Computed values

| Compound | Symmetry | Functional | Remark | Mixing enthalpy with respect to Im-3m LiSr4B3N6 and Im-3m LiBa4B3N6 [meV per atom] |
|---|---|---|---|---|
| Sr2Ba2LiB3N6 | Fmmm | PET-OMAD-S (machine-learned potential) | doubtful: the cell and its end members may not have kept one structure | -2.034 |